First-principles data

Compound & Symmetry & Case & Functional & Remark & Result & expt. \\
\hline
GaNbO4 & P2_12_12 & - & evGW0@r2SCAN & - & theoretical band gap E_g 3.82 eV & - \\
Ba2HgO2Br2 & C2/m & +1.2% axial strain in the [001] direction & r²SCAN & - & volume 26.8 A^3/atom & - \\
Zn2Mg2SeTe3 & R3m & +1% axial strain in the [11-20] direction & GGA-PBEsol & - & theoretical band gap E_g 1.43 eV & - \\
AgCd2AlS4 & I-42m & - & GGA-PBEsol & doubtful & average high-frequency dielectric constant 6.223; isotropically averaged refractive index n(λ → ∞) 2.494 & - \\
CrMoCo8 & P4/m & - & GGA-PBEsol & doubtful & bulk modulus K 238 GPa & - \\
V4GeSiN2 & P-6m2 & - & WC & - & mean density of states in a window of roughly ±0.2 eV centred on E_F 0.845 states/eV per atom & - \\
AlNiCu & P4mm & - & r²SCAN & without LO-TO splitting & highest optical phonon frequency at Γ 337 cm^-1 & - \\
Ga2AlPSb2 & Imm2 & - & WC & - & E_f -0.22 eV atom⁻¹ & - \\
Li2Ag2TiS4 & C222 & - & WC & - & volume 22.8 A^3/atom & - \\
Cs3Au3P2 & R-3m & +1.5% axial strain in the [11-20] direction & r²SCAN & - & energy difference ΔE with respect to the unstrained lattice 0.346 meV atom⁻¹; uniaxial stress (tension positive) 0.225 GPa & - \\
NaLaAuP & F-43m & - & GGA-PBEsol & without LO-TO splitting & highest optical phonon frequency at Γ 183 cm^-1 & - \\
Ti3Sn & Pm-3m & +1.6% equibiaxial strain in (001) & BEEF-vdW & - & lowest optical phonon frequency at Γ (imaginary shown as negative) 147.0 cm^-1 & - \\
PtZnIn2 & P63/mmc & - & r²SCAN & - & theoretical band gap E_g 0.00 eV & - \\
PtNi & R-3m & -1% equibiaxial strain in (11-20) & MEAM (force field) & - & lowest optical phonon frequency at Γ (imaginary shown as negative) 142.4 cm^-1 & - \\
SrZnC2N4 & Cmcm & - & GGA-PBEsol & - & bulk modulus K 72 GPa & - \\
Pt2Te & P6_3/mmc & - & r²SCAN & without LO-TO splitting & highest optical phonon frequency at Γ 165 cm^-1 & - \\
Ti2InN & R-3m & - & HSE12s & - & theoretical band gap E_g 0.00 eV & Ti2InN (Cr2AlC type, P63/mmc): band gap = 0 eV (a metal, no gap) \\
Mg2ZnN2 & I4/mmm & - & GGA-PBEsol & - & lowest optical phonon frequency at Γ (imaginary shown as negative) 161.4 cm^-1; direction-averaged lattice contribution to the thermal conductivity at 300 K 16.88 W/(m·K); 300 K lattice thermal conductivity (LTC) transverse to the c axis 15.88 W/(m·K); lattice thermal conductivity κ_L along c at 300 K 18.90 W/(m·K); directionally averaged lattice thermal conductivity at 300 K without isotope scattering 18.02 W/(m·K) & - \\
K2Cd2OSe2 & C2/m & -3% equibiaxial strain in (010) & HSE & without LO-TO splitting & highest optical phonon frequency at Γ 612 cm^-1 & - \\
TaPd & Pmma & - & HISS & - & theoretical band gap E_g 0.00 eV & - \\
Al4In3Ga & P4/mmm & - & HSE & doubtful: it includes the strain energy of another functional's geometry & E_f 0.16 eV atom⁻¹ & - \\
Ga5N2As2Sb & R3m & +2% equibiaxial strain in (0001) & GGA-PBEsol & doubtful: differences from other cells or methods may come from unequal k-meshes, smearings or other settings & lowest optical phonon frequency at Γ (imaginary shown as negative) 35.80 cm^-1 & - \\
Cu2Ga2STe3 & C2 & -1% equibiaxial strain in (001) & r2SCAN+SOC & - & theoretical smallest valence-to-conduction band gap at the same k-point 0.737 eV & - \\
Sr2Ga3Al5 & P-4m2 & - & HSE & - & theoretical band gap E_g 0.00 eV & - \\